Computed values

According to HSE06 with spin–orbit coupling, Zr2TiNi3PdAs4 in Pm has a smallest principal value of intrinsic σ/τ at room temperature of 10 ×10¹⁸ per Ω m s, a smallest principal value of intrinsic σ/τ at 600 K of 12 ×10¹⁸ per Ω m s and a smallest principal value of intrinsic σ/τ at 900 K of 14 ×10¹⁸ per Ω m s.
According to r²SCAN, Ba5PN5 in C2/m has a net magnetization of 0.00 μB per atom.